{"compound": "Ru₂B₃(10-12) (P6₃/mmc) deposited on AlGaN₂(010) (Pmc2₁) [wurtzite (10-10)]", "method": "r2SCAN+rVV10", "remark": "this method failed a lab check: work of separation", "work of interfacial separation [J m⁻²]": 2.74}
{"compound": "MnTe(11-20) (P6₃/mmc) deposited on CdSe(10-10) (P6₃mc)", "method": "r2SCAN+rVV10", "work of interfacial separation [J m⁻²]": 0.694, "shortest distance across the interface [Å]": 2.60, "interface dipole [eV]": -0.0113}
{"compound": "Al(110) (Fm-3m)/GeSe(001) (Pnma) interface, fit 3", "method": "r2SCAN+rVV10 with HSE06 band edges", "remark": "this method failed a lab check: a barrier's change between two metals on one substrate", "Schottky barrier to the conduction band [eV]": 0.877, "Schottky barrier to the valence band [eV]": 0.455}
{"compound": "I4/mmm Bi2O2Te(101) on I41/amd ZrSiO4(100)", "method": "r2SCAN+rVV10", "work of interfacial separation [J m⁻²]": 0.573, "shortest distance across the interface [Å]": 1.98, "interface dipole [eV]": -1.36}
{"compound": "P63mc ZnO(0001)B on Fd-3m Si(111), fit 3", "method": "r2SCAN+rVV10", "shortest distance across the interface [Å]": 1.71}
{"compound": "SrBi₂Ta₂O₉(100) (Cmc2₁) deposited on Sr₃Ti₂O₇(001) (I4/mmm)", "method": "r2SCAN+rVV10", "work of interfacial separation [J m⁻²]": 1.51, "shortest distance across the interface [Å]": 2.17, "interface dipole [eV]": 3.21}
{"compound": "Pm-3m TiIr3(100) on Fm-3m VN(100)", "method": "r2SCAN+rVV10", "work of interfacial separation [J m⁻²]": 3.34, "shortest distance across the interface [Å]": 2.07, "contact potential difference [eV]": 1.30}
{"compound": "TiRu(111) (Pm-3m) deposited on AlGa₃N₄(010) (Cm) [wurtzite (11-20)]", "method": "r2SCAN+rVV10", "shortest distance across the interface [Å]": 1.90, "interface dipole [eV]": -0.878}
{"compound": "Fm-3m Yb(110) on P-4m2 CdZnTe2(100) [zincblende (110)]", "method": "r2SCAN+rVV10 with HSE06 band edges", "remark": "this method failed a lab check: a barrier's change between two metals on one substrate", "Schottky barrier to the conduction band [eV]": 0.117, "Schottky barrier to the valence band [eV]": 1.41}
{"compound": "β-Al₁.₅In₀.₅O₃/β-Al₀.₇₅Ga₁.₂₅O₃ heterojunction, strained to β-Ga₂O₃ (010)", "method": "a dielectric-dependent hybrid+SOC", "remark": "this method failed a lab check: barrier for holes", "valence band offset of β-Al₁.₅In₀.₅O₃ with respect to β-Al₀.₇₅Ga₁.₂₅O₃ [eV]": -0.255}
{"compound": "MgO(100) (Fm-3m)/SnF₄(001) (I4/mmm) interface", "method": "r2SCAN+rVV10 with HSE06 band edges", "valence band offset of MgO with respect to SnF₄ [eV]": 4.58, "conduction band offset of MgO with respect to SnF₄ [eV]": 5.73}
{"compound": "Ca₃BiN(110) (Pm-3m) deposited on Al₂O₃(01-12) (R-3c), fit 2", "method": "r2SCAN+rVV10", "work of interfacial separation [J m⁻²]": 1.57, "shortest distance across the interface [Å]": 1.74, "interface dipole [eV]": -1.75}
{"compound": "Tb on InAs(001)", "method": "r2SCAN", "γ_int [J m⁻²]": -2.96}
{"compound": "P63/mmc Mg(0001) on Pnma BaCu2Se2(101)", "method": "r2SCAN+rVV10", "remark": "this method failed a lab check: work of separation", "work of interfacial separation [J m⁻²]": 0.857}
{"compound": "gamma-yttrium disilicate", "method": "r2SCAN", "E_f [eV per atom]": -3.50}
{"compound": "Fddd RuGa2(001) on P21/c BaO2H2(10-1)", "method": "r2SCAN+rVV10 with HSE06 band edges", "valence band offset of RuGa₂ with respect to BaO₂H₂ [eV]": 4.04, "conduction band offset of RuGa₂ with respect to BaO₂H₂ [eV]": -1.84}